Task: estimate the r2SCAN result for ordered Sc1.5Al0.5N (space group P63/mmc, no. 194).
Answer: bulk modulus 134 GPa

Q: What does PBEsol give for CuAg5Zn4Al2 (space group Pmm2, no. 25)?
A: The enthalpy of formation is -0.1 eV/atom.

Q: What does HSE06 give for SbAsO5 (space group C2, no. 5)?
A: The computed E_g is 2.4 eV.

Task: estimate the r2SCAN+rVV10 result for Ca6Ga2As2Se5 (space group R-3m).
Answer: total magnetic moment per atom 0.0 μB/atom